Computed values

tetragonal Zr-Ga compound Zr5Ga in P4/mmm by HISS => N(E) within ~0.2 eV of EF 0.887 states/eV per atom
NbO-type WN by OFR2 => N(E) within ~0.2 eV of EF 0.281 states/eV per atom
tetragonal Ti-Ru compound TiRu4 in I4/m by LDA => N(E) within ~0.2 eV of EF 1.169 states/eV per atom
monoclinic ordered Hf0.5Zr0.5S1.5Te0.5 in Cm by LDA => N(E) within ~0.2 eV of EF 0.115 states/eV per atom
hexagonal Pt-Au compound PtAu in P63/mmc by LDA => N(E) within ~0.2 eV of EF 0.590 states/eV per atom, ⟨vF⟩ 6.283 10⁵ m/s
hexagonal Hf-Pt-Ni-Ga compound HfPtNiGa in P-6m2 by TM => N(E) within ~0.2 eV of EF 0.506 states/eV per atom
trigonal Hf6CNO in P312, under uniaxial strain of -3% in the [1-100] direction by vdW-DF-cx => N(E) within ~0.2 eV of EF 0.683 states/eV per atom
AlRuAs in P4/nmm, on the lattice of MgRuAs by PBEsol => N(E) within ~0.2 eV of EF 0.246 states/eV per atom, Drude plasma energy ħω_p averaged over directions 2.655 eV, free-carrier plasma energy in the ab plane 2.124 eV, ħω_p,c 3.482 eV, ρ0λ averaged over transport directions 39.68 10⁻¹⁶ Ω m², in-plane ρλ product 53.81 10⁻¹⁶ Ω m²
tetragonal Nb-Ru-Ag compound Nb2RuAg in P4/mmm by PBEsol => N(E) within ~0.2 eV of EF 0.803 states/eV per atom, ⟨vF⟩ 4.831 10⁵ m/s, GH 80.92 GPa, isotropic Young's modulus in the Voigt–Reuss–Hill (VRH) scheme 215.5 GPa, C11 260.1 GPa, C12 194.9 GPa
tetragonal Cu2InFeSe4 (copper indium iron selenide) in I-42m by r²SCAN => N(E) within ~0.2 eV of EF 0.287 states/eV per atom, spin polarization near EF -5.99 %, largest local spin magnetic moment μ_spin 3.600 μB
orthorhombic Sr-Zn-In-Al compound SrZnInAl2 in Imm2, at the lattice parameters of SrZnInGa2 by N12 => N(E) within ~0.2 eV of EF 0.274 states/eV per atom
hexagonal AgCu6Ge (silver copper germanide) in P-6m2 by PBEsol => N(E) within ~0.2 eV of EF 0.311 states/eV per atom, GH 46.51 GPa, isotropic Young's modulus in the Voigt–Reuss–Hill (VRH) scheme 126.5 GPa, C11 220.5 GPa, C12 131.3 GPa, C13 102.0 GPa
trigonal Pt-Au-Cu compound Pt3Au2Cu in P-3m1, -1.5% strain along the [1-100] axis, no transverse cell relaxation by r²SCAN => N(E) within ~0.2 eV of EF 0.477 states/eV per atom, total energy per atom referenced to zero strain 3.802 meV/atom, stress along the uniaxial loading direction (positive for tension) -5.429 GPa
rhombohedral In5N2P2As in R3m, +2.4% biaxial strain in (0001), no Poisson relaxation by r2SCAN+SOC => N(E) within ~0.2 eV of EF 0.070 states/eV per atom
cubic La-Pt-Pd compound LaPt4Pd in F-43m by TM => N(E) within ~0.2 eV of EF 0.565 states/eV per atom
tetragonal Pt-Pd compound PtPd in I41/amd by AM05 => N(E) within ~0.2 eV of EF 1.906 states/eV per atom, ⟨vF⟩ 2.918 10⁵ m/s, ΔE relative to the CuPt-type structure 14.40 meV/atom
orthorhombic Ga4AlAs2Bi3 in Imm2, at the lattice parameters of Ga4AlAs2Sb3 by PBEsol => N(E) within ~0.2 eV of EF 0.035 states/eV per atom
tetragonal W-Pt-Ru compound WPtRu in P4/nmm, at the lattice parameters of WPtCu by LDA => N(E) within ~0.2 eV of EF 0.806 states/eV per atom
orthorhombic AlBAsSb in Pmm2 by LDA => N(E) within ~0.2 eV of EF 0.045 states/eV per atom
orthorhombic Ti-Nb compound TiNb5 in Cmmm by LDA => N(E) within ~0.2 eV of EF 1.594 states/eV per atom
Y3Ru2Au in P4/mmm by rMGGAC => N(E) within ~0.2 eV of EF 0.501 states/eV per atom
TiMoP2 in P-3m1 by PBEsol+SOC => N(E) within ~0.2 eV of EF 0.450 states/eV per atom, ⟨vF⟩ 3.135 10⁵ m/s
monoclinic ordered InP0.5Sb0.5 in C2/m by PBEsol => N(E) within ~0.2 eV of EF 0.477 states/eV per atom, ⟨vF⟩ 7.846 10⁵ m/s, GH 22.99 GPa, isotropic Young's modulus in the Voigt–Reuss–Hill (VRH) scheme 61.83 GPa, ν_VRH 0.345, polycrystalline longitudinal sound velocity 3.817 km s⁻¹
rhombohedral ordered AlSb0.75As0.25 in R-3m by LDA => N(E) within ~0.2 eV of EF 0.442 states/eV per atom
hexagonal Y3Sc3AuSi2 (yttrium scandium gold silicide) in P-62m by vdW-DF3-opt2 => N(E) within ~0.2 eV of EF 1.657 states/eV per atom
tetragonal La-Ga-Al compound LaGaAl3 in I4mm by r²SCAN => N(E) within ~0.2 eV of EF 0.479 states/eV per atom, Drude plasma energy ħω_p averaged over directions 5.110 eV, free-carrier plasma energy in the ab plane 4.763 eV, ħω_p,c 5.740 eV, ρ0λ averaged over transport directions 13.48 10⁻¹⁶ Ω m², in-plane ρλ product 15.77 10⁻¹⁶ Ω m²
BaAsF in Cmcm, +2% biaxial strain in the (001) plane by r²SCAN (remark: doubtful) => N(E) within ~0.2 eV of EF 0.170 states/eV per atom
ScMoSnN in P63mc by mBEEF => N(E) within ~0.2 eV of EF 0.320 states/eV per atom
tetragonal BaPt2BAs in I4mm by HSEsol => N(E) within ~0.2 eV of EF 0.272 states/eV per atom
trigonal Ta-W compound Ta5W in P-3m1 by LDA => N(E) within ~0.2 eV of EF 1.065 states/eV per atom
orthorhombic Hf2Ti2CN3 in Pmmm, at the lattice parameters of Hf2Zr2CN3 by r²SCAN => N(E) within ~0.2 eV of EF 0.375 states/eV per atom
trigonal Dy2CN2O2 in P-3m1 by MS0 => N(E) within ~0.2 eV of EF 1.422 states/eV per atom, spin polarization near EF -100 %, largest local spin magnetic moment μ_spin 4.757 μB